Computed values

| Crystal | System | Method | Remark | Core-level Sb 3d5/2 binding-energy shift (relative to Sb bonded to 3 Si in gaseous Sb(SiMe3)3) [eV] |
|---|---|---|---|---|
| α-cristobalite SiO2(101) slab with single (Q3) silanols at a coverage of 4.9 nm⁻² | Sb atom (in C6H18ClSb2Si2; bonded to 2 Si and Sb) of the adsorbed product of the step O-SbCl2* + Sb(SiMe3)3 → O-SbCl(Sb(SiMe3)2)* + SiMe3Cl (earlier: SbCl3 binds at O-H and loses Cl as HCl), surface concentration Γ = 0.61 nm⁻² | PBEsol ΔSCF on r2SCAN+rVV10 geometries | not checked against measurements; the product may have lower forms; less sure, as electrons probably drifted into a level that the hole pulls down | 0.28 |